Calculated properties

| formula | symmetry | system | functional | remark | result | experiment |
|---|---|---|---|---|---|---|
| NbWMo3 | Fmm2, orthorhombic | - | MACE-MPA-0 (machine-learned potential) | without LO-TO splitting | highest Γ-point phonon frequency 238 cm⁻¹ | - |
| GeSi4 | R-3m, rhombohedral | - | r²SCAN+rVV10 | - | calculated Eg (direct) 1.475 eV | - |
| PdFe | P-6m2 | - | GGA-PBEsol | - | mean Fermi speed 3.441 10⁵ m/s; spin polarization near the Fermi level -68.27 %; largest atomic spin magnetic moment 2.823 μ_B | PdFe (CuAuI type, P4/mmm): ordered moment = 2.85 μB (for Fe) |
| Fe3Ni2In8 | I-42m | - | GGA-PBE | - | largest atomic spin magnetic moment 2.570 μ_B | - |
| In2AlAs3 | Cm, monoclinic | Cm order | GGA-PBE | - | average volume per atom 27.4 Å3/atom | - |
| ZnAlPS | R3m, rhombohedral | - | GGA-PBEsol | - | D_calc 3.253 g/cm3; mean distance to the closest neighbouring atom 2.315 Å; lattice parameter a 3.834 Å; length of lattice vector c 18.69 Å; mean distance between the aluminum site and the 4 closest atoms 2.332 Å | - |
| BaSrHf2O6 | Fm-3m, cubic | on the lattice of BaSrTi2O6 | GGA-PBEsol | - | calculated VBM–CBM gap 3.79 eV | - |
| K2Zn3N2Te | P6/mmm | at 1.5 GPa | DFT-LDA | - | average volume per atom 22.8 Å3/atom | - |
| CaZn3O4 | R3m, rhombohedral | - | r²SCAN0 | - | calculated VBM–CBM gap 3.64 eV | - |
| AgAl | Pmmn | - | RPBE | - | D(EF) 0.247 states/eV per atom | - |
| Ta2NbN3 | Pmc21, orthorhombic | +0.5% biaxial strain in the (100) plane | GGA-PBE | - | distance from nitrogen to the furthest atom in its first coordination sphere 2.192 Å; lattice strain perpendicular to the (100) planes -0.221 % | - |
| Fe2Co3Ni2 | I4mm, tetragonal | +3.6% uniaxial strain along [110] | GGA-PBE | - | D(E) averaged from about 0.2 eV below to about 0.2 eV above EF 0.989 states/eV per atom; spin polarization near the Fermi level -61.38 %; largest atomic spin magnetic moment 2.558 μ_B; strain energy 3.986 meV/atom; uniaxial stress (tension positive) 3.264 GPa | - |